crystal	system	method	remark	transition level above valence band of In0.5Ga0.5As (+1/0) [eV]	transition level below conduction band of In0.5Ga0.5As (+1/0) [eV]	transition level above valence band of amorphous Al2O3 (+1/0) [eV]	transition level below conduction band of amorphous Al2O3 (+1/0) [eV]
arsenic vacancy (V_As) in the vicinity of the Al2O3/In0.5Ga0.5As(110) interface	In0.5Ga0.5As side of interface 1 (upper (110) face, against Al2O3), 5.0 Å deep, coordinated by 2 Ga + 2 In	HSE	one site in one model; one charge is only metastable; includes a wider rearrangement of the stack; this method missed its lab check	0.73	-0.21	4.78	0.66